First-principles data

compound; symmetry; system; functional; remark; result
GdCu2Si2; I4/mmm; (100) slab, 4.0 Å thin film; DFT-r2SCAN; -; "spin polarization near the Fermi level 26.52 %; largest on-site spin moment 6.834 Bohr magnetons"
Co2CuAg4Al; P4mm; -; DFT-r2SCAN; doubtful; spin polarization near the Fermi level -40.60 %
L12 MnPt3; -; Ti(Mn) defect, 1 out of 8; DFT-r2SCAN; -; "spin polarization near the Fermi level 17.20 %; cell spin magnetic moment 30.88 Bohr magnetons; largest on-site spin moment 4.022 Bohr magnetons"
CaCu2O3; Pmmn; Cr(Ca) defect, 1 out of 8; DFT-PBEsol; -; "spin polarization near the Fermi level 2.15 %; largest on-site spin moment 2.103 Bohr magnetons"
Ni5Au4; I4/mmm; -; BEEF-vdW; -; "spin polarization near the Fermi level -45.88 %; largest on-site spin moment 0.396 Bohr magnetons"
FeRh5Ga4; P4/mmm; (110) slab, 4.2 Å thin film; DFT-PBEsol; doubtful; spin polarization near the Fermi level -14.51 %
CoAuIn3; P3m1; Co(In)[0] defect (8-fold site), supercell of 30 atoms; DFT-r2SCAN; doubtful; "spin polarization near the Fermi level 9.62 %; cell spin magnetic moment 2.14 Bohr magnetons; largest on-site spin moment 2.120 Bohr magnetons"
MnCu2Zn6; C2/m; (010) slab, 3.8 Å thin film; DFT-HSE06; "not the ground state; doubtful"; spin polarization near the Fermi level -9.11 %
EuCdSn; P63mc; (10-10) surface, 12.7 Å film; DFT-PBEsol; -; "spin polarization near the Fermi level 85.66 %; largest on-site spin moment 6.916 Bohr magnetons"
FeCr2Se4; C2/m; (110) surface, 13.6 Å film; DFT-PBEsol; -; "spin polarization near the Fermi level 18.45 %; largest on-site spin moment 2.794 Bohr magnetons"
Ru3Rh3Co; R3m; Cu(Ru) defect (site 3 of 3), 16.7% Cu substitution; DFT-PBEsol; -; "spin polarization near the Fermi level -6.48 %; largest on-site spin moment 1.763 Bohr magnetons"
DyNi2P2; I4/mmm; -; DFT-PBEsol; -; "spin polarization near the Fermi level -73.89 %; largest on-site spin moment 4.714 Bohr magnetons"
MgSc3S; Pm-3m; Fe(Mg) defect, 1 out of 8; optB88-vdW; -; "spin polarization near the Fermi level -2.75 %; cell spin magnetic moment 1.236 Bohr magnetons; largest on-site spin moment 1.969 Bohr magnetons"
SrNiO3; Pm-3m; neutral Ni vacancy, 40-atom cell; DFT-r2SCAN; doubtful; spin polarization near the Fermi level -21.10 %
Zr3VTe8; R-3m; -; DFT-r2SCAN; doubtful: the cells may be in different spin or electronic states, so their differences needn't come from the stated change; "spin polarization near the Fermi level 45.83 %; largest on-site spin moment 1.907 Bohr magnetons"
Hf2Ti3VN6; Pm; O(N) defect (next to 2 Hf, 2 Ti and 2 V), 1 out of 12; DFT-PBEsol; doubtful; spin polarization near the Fermi level 1.71 %